In3GaSeS3 [Pm]; DFT-PBEsol (remark: doubtful: it relaxed to a cell whose proportions differ from the given one's by over 8%); static k value: 20
PbSc2SnO6 [R3]; DFT (r2SCAN); static k value: 22
tetragonal LaLiOSe [No. 129]; DFT-PBEsol; static k value: 17
tetragonal zinc telluride [No. 87]; DFT (r2SCAN); static k value: 9 [experiment: ZnTe (cubic, F-43m): static permittivity 9.7 (298 K)]
rhombohedral KAlSbH [No. 160], +2% biaxial strain in the (0001) plane, other dimensions held; DFT-PBEsol; static k value: 11
tetragonal CuScS2 [No. 122], +2.25% shear strain between [001] and [110]; DFT (r2SCAN); static k value: 10
tetragonal Cs2Ca2SbBi [No. 99]; DFT (r2SCAN); static k value: 10
rhombohedral Ba2NF [No. 166], at 6 GPa; DFT (r2SCAN) (remark: doubtful); static k value: 67